Compound, Symmetry, Method, Result
CaLa3Ir8, R3m, DFT-r2SCAN, DOS(EF) 0.82 per eV per atom
EuScGe2O7, C2, DFT-r2SCAN, Ge–O nearest-neighbor distance 1.74 Å; Sc–O nearest-neighbor distance 2.08 Å; Eu–O nearest-neighbor distance 2.27 Å
Zn3OF4, Cc, DFT-r2SCAN, Zn–O nearest-neighbor distance 1.85 Å; Zn–F nearest-neighbor distance 2.01 Å
Ti2WPd, P4/mmm, DFT-r2SCAN, DOS(EF) 0.61 per eV per atom
CsLiPuCl6, P-31c, r2SCAN+rVV10, stiffness coefficient c11 25.0 GPa; stiffness coefficient c12 11.6 GPa; stiffness coefficient c13 11.4 GPa; stiffness coefficient c33 18.3 GPa; stiffness coefficient c44 7.1 GPa; stiffness coefficient c15 3.8 GPa
Rb2CeU2Se6, C2/m, r2SCAN+rVV10, mean atomic volume 35 Å³ per atom
HgNiO2, R-3m, r2SCAN+U, ab-plane effective electron mass 0.76 mₑ; electron effective mass along [001] 0.35 mₑ
C4H8AgNO2S, P212121, r2SCAN+rVV10, zz component of the S electric-field-gradient tensor in its principal axis system -23.4 ×10²¹ V/m²; sulfur electric field gradient (EFG) asymmetry parameter 0.69; abs(CQ) for S 39.3 MHz; highest NQR transition frequency for S 21.1 MHz
PbInF4, P-1, DFT-r2SCAN, zz component of the Pb electric-field-gradient tensor in its principal axis system -17.7 ×10²¹ V/m²; lead electric field gradient (EFG) asymmetry parameter 0.27
CsCeMnTe3, Cmcm, r2SCAN+rVV10 shifted to the HSE06 gap, calculated optical absorption onset relative to Eg 0.09 eV; absorption threshold for vertical transitions at α = 10 μm⁻¹ 3.64 eV; optical absorption coefficient for vertical transitions at a wavelength of 589 nm 0.00 per μm; maximum theoretical PV efficiency for a 0.5-micrometer-thick absorber (direct absorption only) 6.2 %
Nb4ZnC2, Cmcm, DFT-r2SCAN, mean atomic volume 14 Å³ per atom
AcScPd2Ga2, P-3m1, DFT-r2SCAN, imaginary part of the interband dielectric function at 3 eV 9.5; imaginary part of the interband dielectric function at 5 eV 7.3